GaPd$_2$Y [Fm-3m, cubic] by r2SCAN => volumetric mass density 8.66 g/cm³, formation energy ΔE$_{cp}$ relative to the most competing phases 114 meV/atom, cohesive energy 4.60 eV per atom, electronic density of states at the Fermi level N(E$_F$) 0.48 per eV per atom
Sc$_2$Se$_2$S [Immm, orthorhombic] by r²SCAN+rVV10 => volumetric mass density 4.08 g/cm³, formation energy ΔE$_{cp}$ relative to the most competing phases 34 meV/atom, cohesive energy 5.40 eV per atom
α-manganese sulfide [Fm-3m, cubic] by r2SCAN => volumetric mass density 4.18 g/cm³, formation energy ΔE$_{cp}$ relative to the most competing phases 45 meV/atom, cohesive energy 4.17 eV per atom; vs experiment: density 4 g/cm³, cohesive energy 773.7 kJ/mol (enthalpy of atomisation at 298 K)
Bi$_2$AgS$_3$Br [P2$_1$/m, monoclinic] by r²SCAN+rVV10 => volumetric mass density 6.58 g/cm³, formation energy ΔE$_{cp}$ relative to the most competing phases 36 meV/atom, cohesive energy 3.15 eV per atom